Simulation summary

VRuIrGa (F-43m)
functional: MACE-MPA-0 (machine-learned potential)
compression modulus: 243 GPa

CsTlO2 (R3m)
functional: SOGGA
directionally averaged hole effective mass (harmonic mean): 1.548 m₀

GeSiC2 (R3m), P = 10 GPa
functional: r²SCAN
remark: without LO-TO splitting
highest optical phonon frequency at Γ: 955 cm^-1

LuSb2O4Cl (P4/mmm), +2.4% (100) biaxial strain, out-of-plane dimension fixed
functional: PBEsol
remark: without LO-TO splitting
highest optical phonon frequency at Γ: 540 cm^-1

W3Si4 (I4/mmm), shear strain of +1.12% between the [110] and [001] directions
functional: PBEsol
lowest q = 0 optical phonon frequency ν_opt (minus sign if imaginary): 127.9 cm^-1

Ti4Pt4Sn3Si (Amm2)
functional: PBEsol
compression modulus: 157 GPa

CsRbSrCaAs2 (Pmm2)
functional: HISS
calculated electronic band gap: 1.92 eV

CaPdNiP2 (I-4m2)
functional: WC
enthalpy of formation: -0.90 eV per atom

AgGaSe2 (R-3m), lattice fixed to that of AgInSe2
functional: LDA
electronic DOS in a window of about ±0.2 eV centered on the Fermi energy: 0.360 states/eV per atom
mean carrier speed at the Fermi energy: 4.473 10⁵ m/s

LiYSSe (R3m)
functional: LMBJ
directionally averaged hole effective mass (harmonic mean): 1.046 m₀

alpha-Li2O
functional: HSE06@PBE
calculated minimum direct band gap: 7.096 eV

CaZn4 (I4/mmm)
functional: LDA
enthalpy of formation: -0.16 eV per atom

Rb2KTlCl4 (P2/m)
functional: MACE-MPA-0 (machine-learned potential)
enthalpy of formation: -1.82 eV per atom

HfCu3S4 (P-43m)
functional: r²SCAN-L
mean atomic volume: 21.3 Å^3/atom

KCl2 (I4/mmm)
functional: PET-OMat-S+D3(BJ) (machine-learned potential)
mean atomic volume: 31.0 Å^3/atom

BaPdH6 (R-3m)
functional: HSE06
ρ: 4.334 g/cc
mean nearest-neighbour distance: 1.768 Å
lattice parameter along the a axis: 5.103 Å
lattice parameter c: 12.73 Å
average distance from the Ba site to its 12 nearest neighbors: 2.831 Å

Cd4BeTe5 (R3m), +2% uniaxial strain along [0001], other dimensions held
functional: r²SCAN
remark: doubtful
direction-averaged optical dielectric constant: 7.454
directionally averaged long-wavelength refractive index: 2.730

Ni2AgGa (I4/mmm)
functional: PET-OMat-S (machine-learned potential)
compression modulus: 146 GPa

In5Al2As4Sb3 (R3m)
functional: r²SCAN+D3(BJ)
mean atomic volume: 29.2 Å^3/atom

Hf2SiP3 (P-4m2)
functional: PBEsol
mean atomic volume: 16.0 Å^3/atom

Ba3As5PN8O6 (P1)
functional: PBEsol
remark: doubtful: the cell isn't fully relaxed
electron band mass: 0.45 m₀

Ti2Te5Se (Pm)
functional: rVV10
compression modulus: 37 GPa

SrCaCdTeO6 (Cm)
functional: MACE-MPA-0+D3(BJ) (machine-learned potential)
lowest q = 0 optical phonon frequency ν_opt (minus sign if imaginary): 40.40 cm^-1

B7P2As3Sb2 (R3m)
functional: r²SCAN
calculated electronic band gap: 0.53 eV